Simulation summary

* monoclinic C7H9CuMo3N5O10 in P21/m: r2SCAN+rVV10 2p orbital population per O atom (occupied states) 4.7, centroid of the occupied O 2p PDOS (E_VBM = 0) -3.08 eV, 2p orbital population per N atom (occupied states) 3.4, centroid of the occupied N 2p PDOS (E_VBM = 0) -5.14 eV, 1s orbital population per H atom (occupied states) 0.6, centroid of the occupied H 1s PDOS (E_VBM = 0) -5.19 eV
* monoclinic C12H28B10Si2 in C2/m: r2SCAN+rVV10 dNN(C–H) 1.09 Å, dNN(B–H) 1.18 Å, C–C nearest-neighbor distance 1.21 Å, dNN(Si–C) 1.85 Å
* C16H15FN4O in P-1: r2SCAN+rVV10 electron band mass 5.20 m0
* tetragonal Ti12ZnAl3 in P4/mmm: DFT-r2SCAN cell volume per atom 16.5 A^3/atom
* monoclinic Ba2Te3O8 in C2/c: r2SCAN+rVV10 ΔEf -1.84 eV per atom
* monoclinic NaAg2PtBr8 in P2/m: r2SCAN+rVV10 R(450 nm) 19 %, R(550 nm) 20 %, R(633 nm) 18 %, R(650 nm) 19 %
* orthorhombic WO3 in P212121: DFT-r2SCAN ⟨V_Bader⟩(W) 9.0 Å3, ⟨V_Bader⟩(O) 14.5 Å3
* SmAgAs2 in Pnma: DFT-r2SCAN cell volume per atom 21.3 A^3/atom
* monoclinic VMo2S4 in C2/m: DFT-r2SCAN net magnetic moment μ 0.00 μB/atom
* monoclinic K2AuI in P21/m: r2SCAN+rVV10 shifted to the HSE06 gap long-wavelength index of refraction 2.29, high-frequency dielectric constant 5.22, refractive index at 589 nm 2.85, long-wavelength birefringence 0.559, birefringence Δn at 589 nm 1.577, E_onset (direct absorption, α = 1/μm) 1.76 eV
* tetragonal TiNi2Pt9 in P4/mmm: r2SCAN + SOC Ti orbital moment for magnetization along the c axis 0.005 μB, Ni orbital moment for magnetization along the c axis 0.024 μB, orbital moment per Ti atom (M ∥ a) 0.005 μB, orbital moment per Ni atom (M ∥ a) 0.032 μB
* CsRb3Cd2Ge2 in Pm: DFT-r2SCAN electron DOS effective mass 0.50 m0, conduction band effective density of states Nc at 300 K 8.9e+18 per cm³, energy of the next conduction band above the lowest one 0.32 eV, hole effective mass 1.8 m0, mdh* 2.8 m0, effective valence band density of states (300 K) 1.2e+20 per cm³